At the HSE06 level, an interstitial Ir atom in α-aluminium oxide in No. 167 (charge +2, spin 1/2, about Ci symmetry, nucleus: Al with 6 O at 1.78 to 2.15 Å, 2.29 Å from the atom with the most spin, mean of 2 alike) (remark: the isotropic part lacks core polarization) shows a smallest-magnitude principal component of A(²⁷Al) of -9.01 MHz, an intermediate-magnitude principal component of A(²⁷Al) of -11.5 MHz and a largest-magnitude principal component of A(²⁷Al) of -11.6 MHz.